Computed values

The Ga-Fe pair (Ga_Si–Fe_i) in diamond cubic silicon (space group Fd-3m, cubic) (minimum-energy configuration at every charge state) was studied in HSE06, where its (0/+1) charge transition level above the VBM equals 0.24 eV, its pressure coefficient of the (+1/0) transition level relative to the valence band maximum equals -14 meV/GPa and its ∂(E_CBM − ε(+1/0))/∂P equals -4 meV/GPa. Within DD-r²SCAN, the Sc-Si pair (Sc_Hf–Si_Hf) in monoclinic hafnia (space group P21/c, monoclinic) (minimum-energy configuration at every charge state) (remark: not checked against measurements) is found to have a (−2/−1) charge transition level above the VBM of 5.31 eV, a pressure coefficient of the (-1/-2) transition level relative to the valence band maximum of 31 meV/GPa and a ∂(E_CBM − ε(-1/-2))/∂P of -23 meV/GPa. Within HSE06, substitutional Rh on the In site in cubic indium aluminum arsenide (In3AlAs4) (space group P-43m, cubic) (alloy with an ordered atomic arrangement) (remark: spin-orbit coupling matters here, and is left out; less sure for a partly filled d or f shell; a charge may not be stable) is found to have a (+1/+2) charge transition level above the VBM of 0.02 eV and a (+1/+2) charge transition level below the CBM of 1.02 eV. The Si-vacancy pair (Si_In–V_In) in CuAu-I ordered InGaAs2 (alloy with ordered site occupancies, energetically preferred defect structure taken separately for each charge) was studied in r²SCAN (remark: one charge would lose its carrier to a band; not checked against measurements), where its (−2/−1) charge transition level above the VBM equals 0.33 eV, its pressure coefficient of the (-1/-2) transition level relative to the valence band maximum equals 5 meV/GPa and its ∂(E_CBM − ε(-1/-2))/∂P equals 91 meV/GPa. Within DD-r²SCAN, the C-Ga pair (C_As–Ga_As) in cubic gallium arsenide (minimum-energy configuration at every charge state) (remark: the spin is unsure) is found to have a (−1/0) charge transition level above the VBM of 0.34 eV, a pressure coefficient of the (0/-1) transition level relative to the valence band maximum of -8 meV/GPa and a ∂(E_CBM − ε(0/-1))/∂P of 122 meV/GPa. Substitutional Ta on the Ge site in triclinic Ge4Se3S (space group P-1, triclinic) (ordered alloy, Wyckoff position 2i with 1 S and 2 Se neighbors at an average distance of 2.53 Å) was studied in r²SCAN+rVV10 with HSE06 band edges (remark: spin-orbit coupling matters here, and is left out; less sure for a partly filled d or f shell), where its (+1/+2) charge transition level above the VBM equals 0.37 eV, its (+1/+2) charge transition level below the CBM equals 1.08 eV, its (0/+1) charge transition level above the VBM equals 0.65 eV, its (0/+1) charge transition level below the CBM equals 0.80 eV, its (−1/0) charge transition level above the VBM equals 0.99 eV and its (−1/0) charge transition level below the CBM equals 0.47 eV. Within DD-r²SCAN, the C-Ge pair (C_O–Ge_Zr) in baddeleyite (zirconium dioxide) (minimum-energy configuration at every charge state) (remark: not checked against measurements) is found to have a (+2/+4) charge transition level above the VBM of 2.93 eV, a pressure coefficient of the (+4/+2) transition level relative to the valence band maximum of 9 meV/GPa and a ∂(E_CBM − ε(+4/+2))/∂P of -7 meV/GPa. A vacancy on the Al sublattice in rhombohedral LAO (μ_tot(q = -1) = 0 μB, μ_tot(q = -2) = 1 μB) was studied in DD-r²SCAN (remark: one charge is never the lowest (negative U)), where its (−2/−1) charge transition level above the VBM equals 1.49 eV and its (−2/−1) charge transition level below the CBM equals 4.76 eV. S on O's site next to a vacancy of O in β-Ga2O3 (space group C2/m) (on the O site with 3 Ga neighbours at a mean 1.91 Å and the O site with 4 Ga neighbours at a mean 2.01 Å, net spin 1 μB at charge +3 and 0 μB at charge +2) was studied in HISS (remark: one charge is never the lowest (negative U); the same atoms are lower as another defect; the pair isn't bound at some charges; this method missed its lab check), where its (+2/+3) charge transition level above the VBM equals 0.90 eV and its (+2/+3) charge transition level below the CBM equals 4.49 eV. Ag on Zn's site next to a vacancy of Zn in wurtzite ZnO (space group P63mc) (net spin 1 μB at charge 0 and 0 μB at charge -1) was studied in r²SCAN (remark: depends on the cell's size; this method missed its lab check), where its (−1/0) charge transition level above the VBM equals 0.14 eV and its (−1/0) charge transition level below the CBM equals 1.12 eV. Sc on Ge's site in rutile GeO2 (space group P42/mnm) was studied in r²SCAN with HSE06 band edges + a polaron self-interaction correction (remark: less sure for a partly filled d or f shell; the host's gap may be too narrow; this method missed its lab check), where its (−1/0) charge transition level above the VBM equals 0.65 eV and its (−1/0) charge transition level below the CBM equals 3.10 eV. Within DD-r²SCAN, an O interstitial in HZO (space group Pc, monoclinic) (spin state with total moment 0 μB for defect charge +2 and 1 μB for defect charge +1, metastable form of the defect at charge +1) (remark: one charge is never the lowest (negative U)) is found to have a (+1/+2) charge transition level above the VBM of 1.70 eV and a (+1/+2) charge transition level below the CBM of 4.63 eV. Within HISS, substitutional P on the S site in zinc blende ZnS (μ_tot(q = 0) = 1 μB, μ_tot(q = -1) = 0 μB) (remark: this method missed its lab check) is found to have a (−1/0) charge transition level above the VBM of 1.10 eV and a (−1/0) charge transition level below the CBM of 2.82 eV. As measured, ZnS (phase not stated) has a defect level above the valence band of 550 meV (for P, acceptor). Substitutional B on the S site in 1T-hafnium disulfide was studied in HSE06, where its (+1/+3) charge transition level above the VBM equals 1.12 eV and its (+1/+3) charge transition level below the CBM equals 0.75 eV. Within DD-r²SCAN, Li on Ga's site next to Sc on Ga's site in wurtzite GaN (space group P63mc) (net spin 3 μB at charge +1 and 2 μB at charge 0) (remark: the same atoms are lower as another defect; the spin is unsure) is found to have a (0/+1) charge transition level above the VBM of 0.32 eV and a (0/+1) charge transition level below the CBM of 3.37 eV. The Mg-Zn pair (Mg_Zn–Zn_Ga) in monoclinic IGZO (space group P2/m, monoclinic) (ordered cations, spin moment of 1 μB in the 0 charge state and 0 μB in the -1 charge state) was studied in HISS (remark: this method missed its lab check), where its (−1/0) charge transition level above the VBM equals 1.15 eV and its (−1/0) charge transition level below the CBM equals 2.90 eV.